{"formula": "rock salt AlN with Lu on 50% of the cation sites", "case": "stress-free, one quasi-random Al24Lu24N48 cell", "xc": "r²SCAN+rVV10", "effective coordination number around Al": 5.1, "mean bond length of aluminum atoms [Å]": 2.074, "effective coordination number around Lu": 5.8, "mean bond length of lutetium atoms [Å]": 2.288, "effective coordination number around N": 5.1, "mean bond length of nitrogen atoms [Å]": 2.160}